DFT results

Compound; Space group; System; Theory; Remark; Surface formation energy [J/m^2]
Mg3Ag2; I4/mmm; (105) surface; DFT (r2SCAN); -; 0.88
BaBiBS4; C2/m; (100) surface; DFT (r2SCAN); -; 0.14
Ti2Si (titanium silicide); I4/mcm, #140; (211) surface; DFT (PBEsol); -; 2.38
(111)-oriented ScSb15Br48 surface; Cm, #8; -; r2SCAN+rVV10; -; 0.17
ScReAl intermetallic; Imma, #74; (011) surface; DFT (r2SCAN); -; 1.91
Zr3N2 (zirconium nitride); R-3c, #167; (11-20) surface; r2SCAN+rVV10; -; 2.63
InGaTe; P21/m; (101) surface; DFT (r2SCAN); -; 0.30
(210)-oriented half-Heusler LaPdBi surface; -; -; DFT (r2SCAN); -; 0.96
TiVP (titanium vanadium phosphide); Pnma, #62; (001) surface; DFT (r2SCAN); -; 2.54
Ti2Zn2In; Cmmm; (150) surface; DFT (r2SCAN); -; 1.41
(20-21)-oriented 312 MAX phase Ti3GeC2 surface; -; -; DFT (r2SCAN); -; 2.15
MgSnBi2 intermetallic; I-42d, #122; (112) surface; r2SCAN+rVV10; -; 0.53
Mn3Co4Si (manganese cobalt silicide); I4/mmm, #139; (116) surface; DFT (r2SCAN); -; 2.50
CoNi8 intermetallic; I4/mmm, #139; (411) surface; r2SCAN+rVV10; -; 2.83
(10-10)-oriented hafnium tin carbide MAX phase surface; -; -; DFT (r2SCAN); -; 1.67
(210)-oriented Al2CTe surface; Pna21, #33; -; DFT (r2SCAN); may be polar; 1.03
BaAg2Te2 (barium silver telluride); Pnma, #62; (210) surface; r2SCAN+rVV10; -; 0.56
YMoO3 (yttrium molybdenum oxide); Pnma, #62; (001) surface; r2SCAN+U; -; 1.70
Zr54Os17; Immm; (211) surface; DFT (r2SCAN); -; 1.95
Sc3Fe8Al intermetallic; R3m, #160; (01-12) surface; DFT (r2SCAN); -; 2.18
ScHfN (scandium hafnium nitride); P3m1, #156; (10-12) surface; DFT (r2SCAN); -; 1.70
(112)-oriented LaNi2GeSb surface; P4/nmm, #129; no spin; DFT (r2SCAN); -; 1.16
MnFe3; P4/mmm; (210) surface; DFT (r2SCAN); -; 2.26
(011)-oriented PtIn32As7P24 surface; Cmm2, #35; -; r2SCAN+rVV10; -; 0.98
Ba4ZnSi3 (barium zinc silicide); Pmm2, #25; (001) surface; DFT (r2SCAN); -; 0.24
Li4Ta3NbO12 (lithium tantalum niobium oxide); R3, #146; (10-14) surface; DFT (r2SCAN); -; 1.02
(11-1)-oriented Ag2HgGeTeSe3 surface; Cm, #8; -; r2SCAN+rVV10; perhaps lowered by a distortion; 0.38
NaZr2(PO4)3; R-3c; (10-14) surface; DFT (r2SCAN); -; 1.01
zinc-blende ZnS; F-43m; (110) surface; DFT (r2SCAN); -; 0.55
(001)-oriented CsHgSbSe3 surface; Cmc21, #36; -; DFT (r2SCAN); -; 0.15
strontianite (strontium carbonate); -; (101) surface; DFT (r2SCAN); -; 0.53
(10-10)-oriented hexagonal Fe3Sn surface; -; -; DFT (r2SCAN); -; 1.18